At the PBEsol on rescaled r2SCAN geometries level, a free-standing 1.78 nm thick (10-10) film of Ta2N in P-3m1 (20 atomic layers, both faces Ta-terminated and cut 0.89 Å above the next Ta layer, 300 K, current along [1-210]) (remark: not checked against measurements; functionals differ widely on its moments) shows a conductance per unit width in the ballistic limit of 12.4 G₀/nm, a specific ballistic conductance Gb/A of 0.543 ×10¹⁵ S/m², a ballistic conductance per unit area relative to bulk of 0.785 and a ratio of electrical conductivity to that of the bulk for a common constant relaxation time of 0.424. According to r2SCAN meta-GGA, a freestanding 1.9 nm thick membrane with (0001) surface orientation, made of vanadium disilicide (VSi2) in P6222 (9-layer slab at 300 K, current in the [10-10] direction) (remark: not checked against measurements; magnetic here, unlike the bulk, perhaps spuriously) has a ballistic conductance per unit width at E − EF = -0.2 eV of 6.58 G₀/nm, a ballistic conductance per unit width at E − EF = -0.1 eV of 6.67 G₀/nm, a ballistic conductance per unit width at E − EF = +0.1 eV of 6.25 G₀/nm and a ballistic conductance per unit width at E − EF = +0.2 eV of 7.80 G₀/nm. According to PBEsol on rescaled r2SCAN geometries, a free-standing 1.09 nm thick (112) film of NbP in I41md (10 atomic layers, unlike faces with the top one Nb-terminated, with 3.4 H atoms/nm² adsorbed in an ordered layer on the top face, 300 K, current along [1-10]) (remark: not checked against measurements; functionals differ widely on its moments) has a ballistic conductance per unit width at E − EF = -0.2 eV of 1.87 G₀/nm, a ballistic conductance per unit width at E − EF = -0.1 eV of 2.46 G₀/nm, a ballistic conductance per unit width at E − EF = +0.1 eV of 3.56 G₀/nm and a ballistic conductance per unit width at E − EF = +0.2 eV of 3.87 G₀/nm. At the r2SCAN meta-GGA level, a freestanding 1.76 nm thick membrane with (101) surface orientation, made of ditantalum silicide (Ta2Si) in I4/mcm (atomic layers: 27, termination: Ta on Si (both faces), unrelaxed first interlayer spacing: 0.34 Å, temperature: 300 K, current direction: [010]) (remark: not checked against measurements) shows a conductance per unit width in the ballistic limit of 4.71 G₀/nm, a specific ballistic conductance Gb/A of 0.207 ×10¹⁵ S/m², a ballistic conductance per unit area relative to bulk of 0.503 and a ratio of electrical conductivity to that of the bulk for a common constant relaxation time of 0.186. According to RPBE on rescaled r2SCAN geometries, a freestanding 0.92 nm thick membrane with (100) surface orientation, made of trimolybdenum silicide (Mo3Si) in Pm-3n (7 atomic planes ending in Mo/Si at each surface, along whichever <100> direction in the film plane conducts better, 300 K) (remark: not checked against measurements) has a ballistic conductance per unit width at E − EF = -0.2 eV of 7.14 G₀/nm, a ballistic conductance per unit width at E − EF = -0.1 eV of 8.06 G₀/nm, a ballistic conductance per unit width at E − EF = +0.1 eV of 8.54 G₀/nm and a ballistic conductance per unit width at E − EF = +0.2 eV of 8.16 G₀/nm. According to RPBE on rescaled r2SCAN geometries, a freestanding 2.9 nm thick membrane with (100) surface orientation, made of tantalum monocarbide (TaC) in Fm-3m (13-layer slab at 300 K, current in the [011] direction) (remark: not checked against measurements) has a conductance per unit width in the ballistic limit of 38.1 G₀/nm, a specific ballistic conductance Gb/A of 1.01 ×10¹⁵ S/m², a ballistic conductance per unit area relative to bulk of 0.955 and a ratio of electrical conductivity to that of the bulk for a common constant relaxation time of 0.885. At the RPBE on rescaled r2SCAN geometries level, a freestanding 0.62 nm thick membrane with (010) surface orientation, made of titanium disilicide (TiSi2) in Fddd (a < b < c, 9 atomic layers thick, both surfaces Si-terminated and cut 0.72 Å above the next Ti layer, ordered O adlayer of 4.9 atoms/nm² on the top surface, transport along [10-1] at 300 K) (remark: not checked against measurements; very sensitive to the Fermi level) shows a conductance per unit width in the ballistic limit of 1.69 G₀/nm, a specific ballistic conductance Gb/A of 0.210 ×10¹⁵ S/m², a ballistic conductance per unit area relative to bulk of 0.365, a ratio of electrical conductivity to that of the bulk for a common constant relaxation time of 0.110 and a ballistic conductance normalized to the clean-film value in the same crystallographic direction of 0.464. At the PBEsol on rescaled r2SCAN geometries level, a freestanding 0.43 nm thick membrane with (10-11) surface orientation, made of niobium disilicide (NbSi2) in P6222 (11 atomic layers, symmetric Si termination, as-cut d12 = 0.67 Å to the subsurface Si layer, T = 300 K, I ∥ [1-210]) (remark: not checked against measurements; the relaxation wasn't fully converged; functionals differ widely on its moments) shows a conductance per unit width in the ballistic limit of 2.34 G₀/nm, a specific ballistic conductance Gb/A of 0.423 ×10¹⁵ S/m², a ballistic conductance per unit area relative to bulk of 1.18, a ratio of electrical conductivity to that of the bulk for a common constant relaxation time of 0.613 and a majority-spin ballistic conductance fraction G_maj/(G_maj + G_min) of 48 %. At the r2SCAN meta-GGA level, a free-standing 0.78 nm thick (10-10) film of Cu2Al3 in P-3m1 (7 atomic layers, both faces Al-terminated, 300 K, current along [0001]) (remark: not checked against measurements) shows a conductance per unit width in the ballistic limit of 5.09 G₀/nm, a specific ballistic conductance Gb/A of 0.505 ×10¹⁵ S/m², a ballistic conductance per unit area relative to bulk of 0.950 and a ratio of electrical conductivity to that of the bulk for a common constant relaxation time of 0.615. According to RPBE on rescaled r2SCAN geometries, a freestanding 1.3 nm thick membrane with (0001) surface orientation, made of tantalum mononitride (TaN) in P-6m2 (conduction along [1-100] at 300 K, ordered array of 6.7 chlorine adatoms per nm² on the upper face of 9 atomic layers ending in tantalum on both sides) (remark: not checked against measurements; a slightly lower magnetic state may exist; the adsorbed atoms are so close that they probably repel and overlap) has a ballistic conductance per unit width at E − EF = -0.2 eV of 7.03 G₀/nm, a ballistic conductance per unit width at E − EF = -0.1 eV of 6.08 G₀/nm, a ballistic conductance per unit width at E − EF = +0.1 eV of 3.76 G₀/nm and a ballistic conductance per unit width at E − EF = +0.2 eV of 3.24 G₀/nm. According to PBEsol + non-self-consistent spin-orbit coupling on rescaled r2SCAN geometries, a freestanding 1.32 nm thick membrane with (101) surface orientation, made of diplatinum silicide (Pt2Si) in I4/mmm (atomic layers: 12, termination: Pt on Si (both faces), unrelaxed first interlayer spacing: 0.82 Å, temperature: 300 K, current direction: [010]) (remark: not checked against measurements) has a conductance per unit width in the ballistic limit of 6.43 G₀/nm, a specific ballistic conductance Gb/A of 0.380 ×10¹⁵ S/m², a ballistic conductance per unit area relative to bulk of 0.791 and a ratio of electrical conductivity to that of the bulk for a common constant relaxation time of 0.590. According to r2SCAN meta-GGA, a free-standing 0.65 nm thick (0001) film of Os in P63/mmc (3 atomic layers, with 7.7 F atoms/nm² adsorbed in an ordered layer on the top face, 300 K, current along [1-100]) (remark: not checked against measurements) has a conductance per unit width in the ballistic limit of 9.28 G₀/nm, a specific ballistic conductance Gb/A of 1.11 ×10¹⁵ S/m², a ballistic conductance per unit area relative to bulk of 0.987, a ratio of electrical conductivity to that of the bulk for a common constant relaxation time of 0.904 and a ballistic conductance normalized to the clean-film value in the same crystallographic direction of 0.765. According to r2SCAN meta-GGA, a freestanding 0.68 nm thick membrane with (111) surface orientation, made of AlSc in Pm-3m (7 atomic layers, Al-terminated on both sides, T = 300 K, transport along [10-1]) (remark: not checked against measurements) has a conductance per unit width in the ballistic limit of 3.14 G₀/nm, a specific ballistic conductance Gb/A of 0.357 ×10¹⁵ S/m², a ballistic conductance per unit area relative to bulk of 0.924 and a ratio of electrical conductivity to that of the bulk for a common constant relaxation time of 0.619. According to r2SCAN meta-GGA, a freestanding 0.76 nm thick membrane with (111) surface orientation, made of cobalt monosilicide (CoSi) in P213 (non-symmetric slab of 12 atomic layers, top terminated by Co at 0.71 Å above the next Si plane, ordered N adsorbate layer at 3 atoms/nm² on that face, 300 K, conduction along [10-1]) (remark: not checked against measurements; magnetic here, unlike the bulk, perhaps spuriously; functionals differ widely on its moments) has a conductance per unit width in the ballistic limit of 2.18 G₀/nm, a specific ballistic conductance Gb/A of 0.222 ×10¹⁵ S/m², a ballistic conductance per unit area relative to bulk of 3.37, a ratio of electrical conductivity to that of the bulk for a common constant relaxation time of 4.12, a majority-spin ballistic conductance fraction G_maj/(G_maj + G_min) of 73 % and a ballistic conductance normalized to the clean-film value in the same crystallographic direction of 1.21. According to RPBE on rescaled r2SCAN geometries, a freestanding 0.21 nm thick membrane with (11-20) surface orientation, made of Al3Ir in P63/mmc (1 atom thick, at 300 K, current in the [0001] direction) (remark: not checked against measurements; partly reconstructed from the ideal cut) has a conductance per unit width in the ballistic limit of 2.40 G₀/nm, a specific ballistic conductance Gb/A of 0.861 ×10¹⁵ S/m², a ballistic conductance per unit area relative to bulk of 2.28 and a ratio of electrical conductivity to that of the bulk for a common constant relaxation time of 2.00. At the RPBE on rescaled r2SCAN geometries level, a freestanding 1.25 nm thick membrane with (101) surface orientation, made of iridium monosilicide (IrSi) in Pnma (atomic layers: 18, termination: Ir on Si (both faces), unrelaxed first interlayer spacing: 0.21 Å, temperature: 300 K, current direction: [010]) (remark: not checked against measurements; functionals differ widely on its moments) shows a ballistic conductance per unit width at E − EF = -0.2 eV of 8.48 G₀/nm, a ballistic conductance per unit width at E − EF = -0.1 eV of 10.3 G₀/nm, a ballistic conductance per unit width at E − EF = +0.1 eV of 9.84 G₀/nm and a ballistic conductance per unit width at E − EF = +0.2 eV of 9.77 G₀/nm. At the RPBE on rescaled r2SCAN geometries level, a freestanding 0.55 nm thick membrane with (001) surface orientation, made of hafnium disilicide (HfSi2) in Cmcm (3-layer slab at 300 K, current in the [1-10] direction) (remark: not checked against measurements) shows a ballistic conductance per unit width at E − EF = -0.2 eV of 3.73 G₀/nm, a ballistic conductance per unit width at E − EF = -0.1 eV of 3.80 G₀/nm, a ballistic conductance per unit width at E − EF = +0.1 eV of 4.17 G₀/nm and a ballistic conductance per unit width at E − EF = +0.2 eV of 3.77 G₀/nm. According to r2SCAN meta-GGA, a freestanding 1.06 nm thick membrane with (100) surface orientation, made of titanium mononitride (TiN) in Fm-3m (5 layers of atoms, upper face decorated with ordered nitrogen adatoms (5.6 nm⁻²), J ∥ [001], T = 300 K) (remark: not checked against measurements; the adsorbed layer is unstable against desorbing as molecules) has a conductance per unit width in the ballistic limit of 13.5 G₀/nm, a specific ballistic conductance Gb/A of 0.990 ×10¹⁵ S/m², a ballistic conductance per unit area relative to bulk of 0.880, a ratio of electrical conductivity to that of the bulk for a common constant relaxation time of 0.725 and a ballistic conductance normalized to the clean-film value in the same crystallographic direction of 0.840. According to PBEsol on rescaled r2SCAN geometries, a freestanding 0.46 nm thick membrane with (0001) surface orientation, made of titanium (Ti) in P63/mmc (2-layer slab at 300 K, current in the [11-20] direction) (remark: not checked against measurements) has a conductance per unit width in the ballistic limit of 8.74 G₀/nm, a specific ballistic conductance Gb/A of 1.48 ×10¹⁵ S/m², a ballistic conductance per unit area relative to bulk of 2.26, a ratio of electrical conductivity to that of the bulk for a common constant relaxation time of 1.62 and a relative contribution of the higher-conductance spin channel to the ballistic conductance of 50 %. At the RPBE on rescaled r2SCAN geometries level, a freestanding 1.22 nm thick membrane with (100) surface orientation, made of AlPt in P213 (10 atomic layers, Al/Pt termination on both surfaces, each cut 0.92 Å above the next Al/Pt layer, ordered F adlayer on the top surface at 4.2 atoms/nm², T = 300 K, transport along the higher-conductance in-plane <100> direction) (remark: not checked against measurements) shows a ballistic conductance per unit width at E − EF = -0.2 eV of 5.71 G₀/nm, a ballistic conductance per unit width at E − EF = -0.1 eV of 4.12 G₀/nm, a ballistic conductance per unit width at E − EF = +0.1 eV of 4.61 G₀/nm and a ballistic conductance per unit width at E − EF = +0.2 eV of 4.62 G₀/nm. At the RPBE on rescaled r2SCAN geometries level, a freestanding 1.12 nm thick membrane with (110) surface orientation, made of wolfram (W) in Im-3m (5 layers of atoms, upper face decorated with ordered nitrogen adatoms (7 nm⁻²), J ∥ [1-1-1], T = 300 K) (remark: not checked against measurements) shows a ballistic conductance per unit width at E − EF = -0.2 eV of 11.4 G₀/nm, a ballistic conductance per unit width at E − EF = -0.1 eV of 11.8 G₀/nm, a ballistic conductance per unit width at E − EF = +0.1 eV of 11.3 G₀/nm and a ballistic conductance per unit width at E − EF = +0.2 eV of 11.9 G₀/nm. At the PBEsol on rescaled r2SCAN geometries level, a freestanding 0.85 nm thick membrane with (100) surface orientation, made of dimolybdenum nitride (Mo2N) in I41/amd (4-layer slab at 300 K, current in the [010] direction) (remark: not checked against measurements) shows a conductance per unit width in the ballistic limit of 6.24 G₀/nm, a specific ballistic conductance Gb/A of 0.572 ×10¹⁵ S/m², a ballistic conductance per unit area relative to bulk of 0.599 and a ratio of electrical conductivity to that of the bulk for a common constant relaxation time of 0.550. At the RPBE on rescaled r2SCAN geometries level, a freestanding 0.65 nm thick membrane with (11-20) surface orientation, made of molybdenum monophosphide (MoP) in P-6m2 (4 layers of atoms, upper face decorated with ordered chlorine adatoms (5.6 nm⁻²), J ∥ [0001], T = 300 K) (remark: not checked against measurements; functionals differ widely on its moments; the adsorbed atoms are so close that they probably repel and overlap) shows a conductance per unit width in the ballistic limit of 5.03 G₀/nm, a specific ballistic conductance Gb/A of 0.599 ×10¹⁵ S/m², a ballistic conductance per unit area relative to bulk of 0.812, a ratio of electrical conductivity to that of the bulk for a common constant relaxation time of 0.371, a relative contribution of the higher-conductance spin channel to the ballistic conductance of 50 % and a ballistic conductance normalized to the clean-film value in the same crystallographic direction of 0.919. At the PBEsol on rescaled r2SCAN geometries level, a freestanding 1.1 nm thick membrane with (111) surface orientation, made of osmium monosilicide (OsSi) in Pm-3m (13 atomic layers, Si-terminated on both sides, T = 300 K, transport along [10-1]) (remark: not checked against measurements) shows a ballistic conductance per unit width at E − EF = -0.2 eV of 9.19 G₀/nm, a ballistic conductance per unit width at E − EF = -0.1 eV of 9.72 G₀/nm, a ballistic conductance per unit width at E − EF = +0.1 eV of 7.33 G₀/nm and a ballistic conductance per unit width at E − EF = +0.2 eV of 6.33 G₀/nm. According to PBEsol + non-self-consistent spin-orbit coupling on rescaled r2SCAN geometries, a freestanding 1.17 nm thick membrane with (111) surface orientation, made of hafnium mononitride (HfN) in Fm-3m (9 atomic layers, Hf-terminated on both sides, T = 300 K, transport along [10-1]) (remark: not checked against measurements; functionals differ widely on its moments) has a conductance per unit width in the ballistic limit of 13.3 G₀/nm, a specific ballistic conductance Gb/A of 0.886 ×10¹⁵ S/m², a ballistic conductance per unit area relative to bulk of 0.772 and a ratio of electrical conductivity to that of the bulk for a common constant relaxation time of 0.256. At the RPBE on rescaled r2SCAN geometries level, a freestanding 2.99 nm thick membrane with (0001) surface orientation, made of ruthenium metal (Ru) in P63/mmc (14 layers of atoms, upper face decorated with ordered hydrogen adatoms (7.9 nm⁻²), J ∥ [11-20], T = 300 K) (remark: not checked against measurements) shows a conductance per unit width in the ballistic limit of 53.5 G₀/nm, a specific ballistic conductance Gb/A of 1.38 ×10¹⁵ S/m², a ballistic conductance per unit area relative to bulk of 0.959, a ratio of electrical conductivity to that of the bulk for a common constant relaxation time of 0.788 and a ballistic conductance normalized to the clean-film value in the same crystallographic direction of 0.930. At the RPBE on rescaled r2SCAN geometries level, a freestanding 1.17 nm thick membrane with (10-10) surface orientation, made of Al3Pt2 in P-3m1 (10 atomic layers, Al-terminated on both sides, T = 300 K, transport along [1-210]) (remark: not checked against measurements) shows a ballistic conductance per unit width at E − EF = -0.2 eV of 6.15 G₀/nm, a ballistic conductance per unit width at E − EF = -0.1 eV of 5.65 G₀/nm, a ballistic conductance per unit width at E − EF = +0.1 eV of 5.00 G₀/nm and a ballistic conductance per unit width at E − EF = +0.2 eV of 6.35 G₀/nm. According to RPBE on rescaled r2SCAN geometries, a freestanding 0.66 nm thick membrane with (110) surface orientation, made of Al3Os2 in I4/mmm (3-layer slab at 300 K, current in the [1-1-1] direction) (remark: not checked against measurements) has a ballistic conductance per unit width at E − EF = -0.2 eV of 5.26 G₀/nm, a ballistic conductance per unit width at E − EF = -0.1 eV of 5.52 G₀/nm, a ballistic conductance per unit width at E − EF = +0.1 eV of 4.90 G₀/nm and a ballistic conductance per unit width at E − EF = +0.2 eV of 4.31 G₀/nm. According to RPBE on rescaled r2SCAN geometries, a freestanding 1.1 nm thick membrane with (001) surface orientation, made of zirconium disilicide (ZrSi2) in Cmcm (6-layer slab at 300 K, current in the [1-10] direction) (remark: not checked against measurements) has a conductance per unit width in the ballistic limit of 3.90 G₀/nm, a specific ballistic conductance Gb/A of 0.273 ×10¹⁵ S/m², a ballistic conductance per unit area relative to bulk of 1.18 and a ratio of electrical conductivity to that of the bulk for a common constant relaxation time of 1.25. According to r2SCAN meta-GGA, a freestanding 1.9 nm thick membrane with (10-11) surface orientation, made of rhenium (Re) in P63/mmc (18-atomic-layer slab, Re termination on both sides, each cut 0.35 Å above the adjacent layer, 300 K, current ∥ [11-2-3]) (remark: not checked against measurements) has a conductance per unit width in the ballistic limit of 15.7 G₀/nm, a specific ballistic conductance Gb/A of 0.643 ×10¹⁵ S/m², a ballistic conductance per unit area relative to bulk of 0.461 and a ratio of electrical conductivity to that of the bulk for a common constant relaxation time of 0.213. According to PBEsol on rescaled r2SCAN geometries, a freestanding 0.43 nm thick membrane with (10-11) surface orientation, made of tantalum disilicide (TaSi2) in P6222 (11 atomic layers, symmetric Si termination, as-cut d12 = 0.67 Å to the subsurface Si layer, T = 300 K, I ∥ [11-2-3]) (remark: not checked against measurements; functionals differ widely on its moments) has a ballistic conductance per unit width at E − EF = -0.2 eV of 2.04 G₀/nm, a ballistic conductance per unit width at E − EF = -0.1 eV of 1.75 G₀/nm, a ballistic conductance per unit width at E − EF = +0.1 eV of 1.37 G₀/nm and a ballistic conductance per unit width at E − EF = +0.2 eV of 1.13 G₀/nm. At the r2SCAN meta-GGA level, a freestanding 1.19 nm thick membrane with (111) surface orientation, made of elemental silver (Ag) in Fm-3m (5 layers of atoms, upper face decorated with ordered fluorine adatoms (6.9 nm⁻²), J ∥ [1-21], T = 300 K) (remark: not checked against measurements) shows a conductance per unit width in the ballistic limit of 11.0 G₀/nm, a specific ballistic conductance Gb/A of 0.719 ×10¹⁵ S/m², a ballistic conductance per unit area relative to bulk of 0.829, a ratio of electrical conductivity to that of the bulk for a common constant relaxation time of 0.667 and a ballistic conductance normalized to the clean-film value in the same crystallographic direction of 0.821.